Crystal  Space group  Case  Functional  Remark  Result  measured
Cd2SnGeP3As  Pm  -  MACE-MPA-0 (machine-learned potential)  -  formation energy per atom -0.05 eV per atom  -
BaZnPb6  P4/mmm  -  HISS+SOC  -  density of states N(E) averaged over approximately EF ± 0.2 eV 0.360 states/eV per atom  -
Ru2B3  P6_3/mmc  -  WC  -  density of states N(E) averaged over approximately EF ± 0.2 eV 0.204 states/eV per atom  -
FeSi2  Fm-3m  +1.5% biaxial strain in the (111) plane  HSE06  -  theoretical E_gap 0.00 eV  unstrained FeSi2 (β, orthorhombic, Cmce): band gap 0.87 eV (298 K, direct)
PuTl3  Pm-3m  -  LDA (VWN)  -  magnetic moment 0.00 μB/atom  -
CaGe2S3  P-3m1  -  SevenNet-0 (machine-learned potential)  without LO-TO splitting  highest optical phonon frequency at Γ 255 cm^-1  -
Mg4La4N4SO3  Cm  biaxially strained by +4.5% in the (001) plane, cell otherwise fixed  PBEsol  -  mean biaxial stress (tension positive) 7.057 GPa  -
MoWZr2S8  P3m1  -  PBEsol+DMFT  -  largest long-lived d-shell local moment in the paramagnetic state 0.000 μ_B; largest unscreened (instantaneous) d-shell local moment 1.757 μ_B; ratio of the quasiparticle effective mass to the band mass 1.003  -
Rh3ReAs4  Pm  -  PBEsol  -  formation energy per atom -0.35 eV per atom  -
Ag2Al2S3Te  C2  uniaxial strain ∥ [001]: +1.6%, transverse dimensions constant  GW (G0W0@HSE06)  -  theoretical E_gap 3.00 eV  -
Zr3Pt2NiGe3  P3m1  in the unit cell of Ti3Pt2NiGe3  HSE06  -  theoretical E_gap 1.30 eV  -
BaCa3Se4  Cmmm  on the lattice of BaCa3S4  r²SCAN  -  Hill shear modulus 38.14 GPa; VRH Young's modulus 98.00 GPa; Poisson's ratio (Voigt–Reuss–Hill average) 0.285; polycrystalline longitudinal sound velocity 5.232 km/s; polycrystalline transverse sound velocity 2.869 km/s  -